Simulation summary

crystal	space group	case	functional	result
antifluorite dirubidium selenide	-	-1.5% (001) biaxial strain	DFT-PBEsol	strain-induced change in total energy 2.245 meV per atom; mean in-plane stress σ_∥ (positive = tensile) -0.454 GPa
hexagonal La2O3	P-3m1	+2.4% biaxial strain in the (0001) plane	PET-OMat-S (machine-learned potential)	strain-induced change in total energy 11.87 meV per atom; mean in-plane stress σ_∥ (positive = tensile) 4.640 GPa
zincblende carborundum	-	uniaxial ε_[001] = +2%, ε_⊥ = 0	GFN1-xTB (tight binding)	strain-induced change in total energy 4.576 meV per atom; uniaxial stress (tension positive) 6.444 GPa
InGaN2	P3m1	-2% biaxial strain in the (0001) plane	PET-MAD-S 1.6+D3(BJ) (machine-learned potential)	strain-induced change in total energy 11.09 meV per atom; mean in-plane stress σ_∥ (positive = tensile) -6.890 GPa
zinc monoxide	F-43m	uniaxial ε_[111] = -4.5%, ε_⊥ = 0	revPBE	strain-induced change in total energy 17.04 meV per atom; uniaxial stress (tension positive) -9.285 GPa
Si2GeSn	P-4m2	-0.5% biaxial strain in the (001) plane	DFT-PBE	strain-induced change in total energy 0.495 meV per atom; mean in-plane stress σ_∥ (positive = tensile) -0.584 GPa
O3-NaScO₂	-	under biaxial strain of +2% in the (0001) plane, other dimensions fixed	PW91	strain-induced change in total energy 8.908 meV per atom; mean in-plane stress σ_∥ (positive = tensile) 6.029 GPa
delafossite copper(I) gallium oxide	-	+1.2% [0001] uniaxial strain	PET-OMat-S+D3(BJ) (machine-learned potential)	strain-induced change in total energy 2.057 meV per atom; uniaxial stress (tension positive) 4.895 GPa
MgZnO₂	P4/mmm	+1.6% (110) biaxial strain	rigid-ion Morse (force field)	strain-induced change in total energy 4.595 meV per atom; mean in-plane stress σ_∥ (positive = tensile) 4.742 GPa
rocksalt lead monoselenide	-	under biaxial strain of -1.5% in the (111) plane, other dimensions fixed	DFT-PBE	strain-induced change in total energy 4.693 meV per atom; mean in-plane stress σ_∥ (positive = tensile) -1.710 GPa
graphite (C)	P63/mmc	+2.4% biaxial strain in the (0001) plane, other dimensions held	rev-vdW-DF2	strain-induced change in total energy 35.42 meV per atom; mean in-plane stress σ_∥ (positive = tensile) 26.77 GPa
antifluorite disodium selenide	-	+1.5% [001] uniaxial strain	DFT (LDA)	strain-induced change in total energy 0.550 meV per atom; uniaxial stress (tension positive) 0.630 GPa
ScAlN₂	R-3m	under biaxial strain of -2.4% in the (0001) plane, other dimensions fixed	DFT-PBEsol	strain-induced change in total energy 22.50 meV per atom; mean in-plane stress σ_∥ (positive = tensile) -16.14 GPa
zinc telluride	F-43m	+1.6% (001) biaxial strain	PBE+D3(BJ)	strain-induced change in total energy 2.738 meV per atom; mean in-plane stress σ_∥ (positive = tensile) 0.941 GPa
β-dimagnesium silicide	-	+1% (110) biaxial strain	DFT-PBEsol	strain-induced change in total energy 1.705 meV per atom; mean in-plane stress σ_∥ (positive = tensile) 1.281 GPa
caesium auride	Pm-3m	-1% (001) biaxial strain	rSCAN	strain-induced change in total energy 0.613 meV per atom; mean in-plane stress σ_∥ (positive = tensile) -0.232 GPa